Calculated properties

[r2SCAN+rVV10] monoclinic BaPd2SnBi (P2_1/m), (1 0 0) surface, Sn termination above Pd: tensile surface stress averaged over directions = 1.1 N/m
[r2SCAN] tetragonal HfTi4Bi4 (I4/m), (1 0 0) surface, Bi termination above Ti: tensile surface stress averaged over directions = 0.4 N/m
[r2SCAN] monoclinic MgTi5O10 (P2_1/m), (0 0 1) surface, 2 O termination above O: tensile surface stress averaged over directions = 1.2 N/m
[r2SCAN] cubic ZrCoIrIn (F-43m), (1 1 0) surface, ZrCoIrIn termination above ZrCoIrIn: tensile surface stress averaged over directions = 3.0 N/m
[r2SCAN] Sc3In2Ga (P4/mmm), (110) surface, ending in Sc3In2Ga over Sc3In2Ga: tensile surface stress averaged over directions = 2.1 N/m
[r2SCAN] triclinic Mo3S4 (P-1), (1 0 -1) surface, 2 S termination above Mo: tensile surface stress averaged over directions = 0.9 N/m
[r2SCAN] orthorhombic CaMg4Au (Pmma), (1 0 1) surface, half a plane of Mg termination above Ca: tensile surface stress averaged over directions = 0.4 N/m
[r2SCAN] monoclinic Sc5O2 (C2/c), (5 1 0) surface, O termination above 5 Sc: tensile surface stress averaged over directions = 0.3 N/m
[r2SCAN] hexagonal Ti2N2S (P6_3/mmc), (10-11) surface, N termination above TiNS: tensile surface stress averaged over directions = 0.5 N/m
[r2SCAN] Ca2Fe7O11 (C2/m), (001) surface, ending in half a plane of O over Fe and O: tensile surface stress averaged over directions = 1.0 N/m
[r2SCAN] Tb2Ni2In (Cmmm), (001) surface, ending in half a plane of Tb over Ni2In: tensile surface stress averaged over directions = 0.9 N/m
[r2SCAN] hexagonal CaGa2As2 (P6_3/mmc), (10-11) surface, half a plane of CaGa2 termination above Ga: tensile surface stress averaged over directions = 0.6 N/m
[r2SCAN+rVV10] orthorhombic LaSeCl (Pnma), (0 0 1) surface, Cl termination above La: tensile surface stress averaged over directions = 0.8 N/m
[r2SCAN+rVV10] monoclinic Rb2ZnI4 (P2_1/m), (0 1 1) surface, Rb termination above I: tensile surface stress averaged over directions = 0.1 N/m
[r2SCAN] orthorhombic LaAg2 (Imma), (0 0 1) surface, La termination above 2 Ag: tensile surface stress averaged over directions = 0.5 N/m
[r2SCAN] hexagonal ErMg2 (P6_3/mmc), (10-10) surface, half a plane of Mg termination above 2 Mg and Er2Mg: tensile surface stress averaged over directions = 0.6 N/m
[r2SCAN] orthorhombic FeCoP (Pnma), (2 1 0) surface, P termination above Fe: tensile surface stress averaged over directions = 2.4 N/m
[r2SCAN] Heusler Ru2TiSn (Fm-3m), (111) surface, ending in half a plane of Ti over Ru: tensile surface stress averaged over directions = -0.4 N/m
[r2SCAN] MoSi2-type Hf2Cu (I4/mmm), (0 0 1) surface, half a plane of Cu termination above Hf: tensile surface stress averaged over directions = 1.2 N/m
[r2SCAN] trigonal BaPtTaO6 (P312), (0001) surface, half a plane of Ba termination above 3 O: tensile surface stress averaged over directions = -0.6 N/m
[r2SCAN] orthorhombic Hf2TiIr2In3 (Amm2), (0 1 0) surface, half a plane of TiIn termination above In: tensile surface stress averaged over directions = 1.4 N/m
[r2SCAN+rVV10] BaMg5Bi4 (P-3m1), (0001) surface, ending in half a plane of Mg over Bi: tensile surface stress averaged over directions = -0.9 N/m
[r2SCAN] hexagonal Ag2Ga (P-62m), (10-10) surface, half a plane of Ag2Ga termination above Ag: tensile surface stress averaged over directions = 1.1 N/m
[r2SCAN+rVV10] In4SbAs3 (P-43m), (100) surface, ending in half a plane of As over 2 In: tensile surface stress averaged over directions = 0.9 N/m